Simulation summary

Task: estimate the r²SCAN+rVV10 result for Br4EuSn (space group R-3m, No. 166).
Answer: Drude plasma frequency 0.40 eV, root mean square (RMS) electron velocity on the Fermi surface 1.32 ×10⁵ m/s, electrical resistivity times electron MFP 629 ×10⁻¹⁶ Ω m², minimum plasma frequency 0.08 eV, largest principal plasma frequency 0.49 eV and best-axis ρλ 427 ×10⁻¹⁶ Ω m²

Q: What does r2SCAN give for B6Fe2La (space group Immm, No. 71)?
A: The Drude plasma frequency is 1.92 eV, the root mean square (RMS) electron velocity on the Fermi surface is 2.13 ×10⁵ m/s, the electrical resistivity times electron MFP is 32.0 ×10⁻¹⁶ Ω m², the minimum plasma frequency is 1.86 eV, the largest principal plasma frequency is 1.96 eV and the best-axis ρλ is 31.1 ×10⁻¹⁶ Ω m².

Q: What does r2SCAN give for CRu3Sc (space group Pm-3m, No. 221)?
A: The Drude plasma frequency is 4.42 eV, the root mean square (RMS) electron velocity on the Fermi surface is 4.81 ×10⁵ m/s and the electrical resistivity times electron MFP is 13.1 ×10⁻¹⁶ Ω m².

Q: What does r2SCAN give for Cu2LiO3 (space group Pmmn, No. 59)?
A: The Drude plasma frequency is 3.62 eV, the root mean square (RMS) electron velocity on the Fermi surface is 4.11 ×10⁵ m/s, the electrical resistivity times electron MFP is 16.2 ×10⁻¹⁶ Ω m², the minimum plasma frequency is 1.02 eV, the largest principal plasma frequency is 6.05 eV and the best-axis ρλ is 5.99 ×10⁻¹⁶ Ω m².

Q: What does r2SCAN give for Ba2Ga3PdZn4 (space group P-4m2, No. 115)?
A: The Drude plasma frequency is 4.28 eV, the root mean square (RMS) electron velocity on the Fermi surface is 5.86 ×10⁵ m/s, the electrical resistivity times electron MFP is 16.7 ×10⁻¹⁶ Ω m², the minimum plasma frequency is 2.98 eV, the largest principal plasma frequency is 4.80 eV and the best-axis ρλ is 13.3 ×10⁻¹⁶ Ω m².

Q: What does r²SCAN+rVV10 give for PoSZr (space group P3m1, No. 156)?
A: The Drude plasma frequency is 1.70 eV, the root mean square (RMS) electron velocity on the Fermi surface is 3.30 ×10⁵ m/s, the electrical resistivity times electron MFP is 72.5 ×10⁻¹⁶ Ω m², the minimum plasma frequency is 0.42 eV, the largest principal plasma frequency is 2.06 eV and the best-axis ρλ is 51.0 ×10⁻¹⁶ Ω m².

Task: estimate the r2SCAN result for Ba2N2Sn (space group Cmce, No. 64).
Answer: Drude plasma frequency 0.82 eV, root mean square (RMS) electron velocity on the Fermi surface 3.04 ×10⁵ m/s, electrical resistivity times electron MFP 248 ×10⁻¹⁶ Ω m², minimum plasma frequency 0.35 eV, largest principal plasma frequency 1.29 eV and best-axis ρλ 109 ×10⁻¹⁶ Ω m²

Q: What does r2SCAN give for Sr3Ca (space group Pm-3m)?
A: The Drude plasma frequency is 3.18 eV, the root mean square (RMS) electron velocity on the Fermi surface is 5.20 ×10⁵ m/s, the electrical resistivity times electron MFP is 26.9 ×10⁻¹⁶ Ω m² and the current spin polarization is 5 %.

Q: What does r2SCAN give for Mg2Ag3 (space group I4/mmm)?
A: The Drude plasma frequency is 7.98 eV, the root mean square (RMS) electron velocity on the Fermi surface is 12.5 ×10⁵ m/s, the electrical resistivity times electron MFP is 9.96 ×10⁻¹⁶ Ω m², the minimum plasma frequency is 7.67 eV, the largest principal plasma frequency is 8.13 eV and the best-axis ρλ is 9.58 ×10⁻¹⁶ Ω m².

Task: estimate the r2SCAN result for Nb5Pt2Ta4 (space group C2/m, No. 12).
Answer: Drude plasma frequency 3.79 eV, root mean square (RMS) electron velocity on the Fermi surface 3.79 ×10⁵ m/s, electrical resistivity times electron MFP 14.1 ×10⁻¹⁶ Ω m², minimum plasma frequency 3.13 eV, largest principal plasma frequency 4.19 eV and best-axis ρλ 11.4 ×10⁻¹⁶ Ω m²

Q: What does r2SCAN give for ScIrPdGa (space group I-4m2)?
A: The Drude plasma frequency is 5.15 eV, the root mean square (RMS) electron velocity on the Fermi surface is 7.98 ×10⁵ m/s, the electrical resistivity times electron MFP is 14.9 ×10⁻¹⁶ Ω m², the minimum plasma frequency is 2.60 eV, the largest principal plasma frequency is 8.13 eV and the best-axis ρλ is 6.13 ×10⁻¹⁶ Ω m².

Q: What does r2SCAN give for CaCoSi2 (space group Cmcm)?
A: The Drude plasma frequency is 4.06 eV, the root mean square (RMS) electron velocity on the Fermi surface is 5.53 ×10⁵ m/s, the electrical resistivity times electron MFP is 17.3 ×10⁻¹⁶ Ω m², the minimum plasma frequency is 3.31 eV, the largest principal plasma frequency is 4.93 eV and the best-axis ρλ is 12.7 ×10⁻¹⁶ Ω m².

Q: What does r2SCAN give for ZrTiIr2 (space group P4/mmm)?
A: The Drude plasma frequency is 4.93 eV, the root mean square (RMS) electron velocity on the Fermi surface is 4.83 ×10⁵ m/s, the electrical resistivity times electron MFP is 10.9 ×10⁻¹⁶ Ω m², the minimum plasma frequency is 4.88 eV, the largest principal plasma frequency is 5.01 eV and the best-axis ρλ is 9.59 ×10⁻¹⁶ Ω m².

Q: What does r2SCAN give for Pt7Ge2B2 (space group Cmmm)?
A: The Drude plasma frequency is 4.81 eV, the root mean square (RMS) electron velocity on the Fermi surface is 7.91 ×10⁵ m/s, the electrical resistivity times electron MFP is 18.0 ×10⁻¹⁶ Ω m², the minimum plasma frequency is 4.26 eV, the largest principal plasma frequency is 5.07 eV and the best-axis ρλ is 15.1 ×10⁻¹⁶ Ω m².

Q: What does r2SCAN give for PrB2C2 (space group P4/mbm)?
A: The Drude plasma frequency is 5.16 eV, the root mean square (RMS) electron velocity on the Fermi surface is 7.82 ×10⁵ m/s, the electrical resistivity times electron MFP is 15.5 ×10⁻¹⁶ Ω m², the minimum plasma frequency is 4.89 eV, the largest principal plasma frequency is 5.29 eV and the best-axis ρλ is 15.1 ×10⁻¹⁶ Ω m².

Task: estimate the r2SCAN result for Pd3Sn2Sr (space group P6/mmm, No. 191).
Answer: Drude plasma frequency 4.64 eV, root mean square (RMS) electron velocity on the Fermi surface 6.03 ×10⁵ m/s, electrical resistivity times electron MFP 15.7 ×10⁻¹⁶ Ω m², minimum plasma frequency 3.59 eV, largest principal plasma frequency 6.23 eV and best-axis ρλ 10.2 ×10⁻¹⁶ Ω m²

Task: estimate the r2SCAN result for NbRuSi (space group Pnma).
Answer: Drude plasma frequency 3.16 eV, root mean square (RMS) electron velocity on the Fermi surface 2.83 ×10⁵ m/s, electrical resistivity times electron MFP 15.3 ×10⁻¹⁶ Ω m², minimum plasma frequency 2.42 eV, largest principal plasma frequency 3.81 eV and best-axis ρλ 11.7 ×10⁻¹⁶ Ω m²

Q: What does r2SCAN give for AcIrOSb (space group P4/nmm, No. 129)?
A: The Drude plasma frequency is 3.02 eV, the root mean square (RMS) electron velocity on the Fermi surface is 4.86 ×10⁵ m/s, the electrical resistivity times electron MFP is 26.8 ×10⁻¹⁶ Ω m², the minimum plasma frequency is 0.83 eV, the largest principal plasma frequency is 3.65 eV and the best-axis ρλ is 18.4 ×10⁻¹⁶ Ω m².

Q: What does r2SCAN give for Cu2Hf3Zn7 (space group R-3m, No. 166)?
A: The Drude plasma frequency is 4.29 eV, the root mean square (RMS) electron velocity on the Fermi surface is 4.72 ×10⁵ m/s, the electrical resistivity times electron MFP is 13.9 ×10⁻¹⁶ Ω m², the minimum plasma frequency is 4.01 eV, the largest principal plasma frequency is 4.42 eV and the best-axis ρλ is 13.1 ×10⁻¹⁶ Ω m².

Task: estimate the r2SCAN result for Ag2Cl5Li2 (space group Ima2, No. 46).
Answer: Drude plasma frequency 1.31 eV, root mean square (RMS) electron velocity on the Fermi surface 1.76 ×10⁵ m/s, electrical resistivity times electron MFP 56.9 ×10⁻¹⁶ Ω m², minimum plasma frequency 0.82 eV, largest principal plasma frequency 1.52 eV and best-axis ρλ 45.5 ×10⁻¹⁶ Ω m²

Q: What does r2SCAN give for Ga8PtSc2 (space group P4/mmm, No. 123)?
A: The Drude plasma frequency is 5.28 eV, the root mean square (RMS) electron velocity on the Fermi surface is 7.35 ×10⁵ m/s, the electrical resistivity times electron MFP is 13.8 ×10⁻¹⁶ Ω m², the minimum plasma frequency is 3.74 eV, the largest principal plasma frequency is 5.90 eV and the best-axis ρλ is 11.4 ×10⁻¹⁶ Ω m².

Q: What does r2SCAN give for GaMg6Sn2 (space group Immm, No. 71)?
A: The Drude plasma frequency is 3.67 eV, the root mean square (RMS) electron velocity on the Fermi surface is 6.79 ×10⁵ m/s, the electrical resistivity times electron MFP is 26.3 ×10⁻¹⁶ Ω m², the minimum plasma frequency is 3.60 eV, the largest principal plasma frequency is 3.76 eV and the best-axis ρλ is 25.1 ×10⁻¹⁶ Ω m².

Task: estimate the r2SCAN result for NiPuS3Tl (space group Cmcm, No. 63).
Answer: Drude plasma frequency 0.39 eV, root mean square (RMS) electron velocity on the Fermi surface 0.75 ×10⁵ m/s, electrical resistivity times electron MFP 289 ×10⁻¹⁶ Ω m², minimum plasma frequency 0.12 eV, largest principal plasma frequency 0.62 eV and best-axis ρλ 121 ×10⁻¹⁶ Ω m²

Task: estimate the r2SCAN result for B6Gd2Re3 (space group C2/c, No. 15).
Answer: Drude plasma frequency 2.22 eV, root mean square (RMS) electron velocity on the Fermi surface 2.51 ×10⁵ m/s, electrical resistivity times electron MFP 27.3 ×10⁻¹⁶ Ω m², minimum plasma frequency 1.90 eV, largest principal plasma frequency 2.66 eV and best-axis ρλ 20.3 ×10⁻¹⁶ Ω m²